Formula & Symmetry & Functional & Result \\
\hline
monoclinic Zr2Rh2Ge & C2/c & r2SCAN & intensity reflection coefficient at 450 nm 50 %; intensity reflection coefficient at 550 nm 52 %; intensity reflection coefficient at 633 nm 57 %; intensity reflection coefficient at 650 nm 57 % \\
C24H22Na2O12P4 & P-1 & r2SCAN+rVV10 shifted to the HSE06 gap & refractive index n (λ → ∞) 1.81; clamped-ion dielectric permittivity ε(∞) 3.28; refractive index at 589 nm 1.88; zero-frequency electronic birefringence Δn(0) 0.386; optical birefringence at 589 nm 0.489; V-number 15 \\
monoclinic Na3GaCr2O6 & C2/m & r2SCAN+U & calculated direct band gap 3.81 eV \\
triclinic MnTiV2O6 & P1 & r2SCAN+U & electron occupation of the 3d subshell per manganese atom 5.2; normalized first moment of the occupied Mn 3d projected density of states about the VBM -2.98 eV; electron occupation of the 3d subshell per titanium atom 1.9; normalized first moment of the occupied Ti 3d projected density of states about the VBM -5.04 eV; electron occupation of the 3d subshell per vanadium atom 3.1; normalized first moment of the occupied V 3d projected density of states about the VBM -2.54 eV \\
rhombohedral La3Ni2Al7 & R-3m & r2SCAN & shortest Ni–Al bond length 2.46 angstrom; nearest-neighbour Al–Al distance 2.76 angstrom; shortest La–Ni bond length 3.23 angstrom; shortest La–Al bond length 3.27 angstrom \\
orthorhombic Ag2ZnAl & Imm2 & r2SCAN & imaginary part of the interband dielectric function at 3 eV 15; imaginary part of the interband dielectric function at 5 eV 2.6 \\
NaAg2AcF8 & I422 & r2SCAN & electron DOS effective mass 23 m0; effective density of states for electrons at T = 300 K 2.8e+21 cm⁻³; energy separation to the next conduction band of the same spin 0.00 eV; mh* 29 m0; density-of-states mass md* for holes 19 m0; NV (300 K) 2e+21 cm⁻³ \\
orthorhombic BiGa2SbO8 & Cmmm & r2SCAN & distance to the convex hull 60 meV/atom; atomization energy per atom 4.34 eV atom⁻¹; density ρ 7.37 g/cc; E_form (SOC) -1.527 eV atom⁻¹ \\
tetragonal ordered Sr0.5Ca0.5Te & P4/mmm & r2SCAN+rVV10 & energy offset between the first and second valence bands 0.00 eV \\
tetragonal KRuRhAs2 & I-4m2 & r2SCAN & absolute value of eQV_zz/h at the arsenic nucleus 46.0 MHz; highest ν_NQR(As) 26.4 MHz \\
tetragonal Ba2NiGa7 & P-4m2 & r2SCAN & spectral width of the indefinite-permittivity range 0.00 eV; interband ε2 averaged over 800–2500 nm 33 \\
monoclinic Na2CuBr4 & C2/m & r2SCAN+rVV10 shifted to the HSE06 gap & refractive index at 589 nm at 41° to the c axis 1.75; index of refraction for b-polarized light (589 nm) 2.05; refractive index at 589 nm for light polarized at 42° to a 2.07 \\
tetragonal La2MgSb2 & P4/mbm & r2SCAN+rVV10 & electron occupation of the 5d subshell per lanthanum atom 2.3; lanthanum 5d band centre (filled states only, Fermi level at zero) -2.33 eV; electron occupation of the 4f subshell per lanthanum atom 0.2; lanthanum 4f band centre (filled states only, Fermi level at zero) -1.75 eV; electron occupation of the 5s subshell per antimony atom 1.5; antimony 5s band centre (filled states only, Fermi level at zero) -9.35 eV \\
cubic LaYAl2 & Fm-3m & r2SCAN & mean atomic volume 25 Å³ per atom \\
NpZr3N6 & R-3 & r2SCAN & electron occupation of the 2p subshell per nitrogen atom 3.9; normalized first moment of the occupied N 2p projected density of states about the VBM -2.60 eV \\
hexagonal Zr6PdP2 & P-62m & r2SCAN & intensity reflection coefficient at 450 nm 53 %; intensity reflection coefficient at 550 nm 58 %; intensity reflection coefficient at 633 nm 56 %; intensity reflection coefficient at 650 nm 58 % \\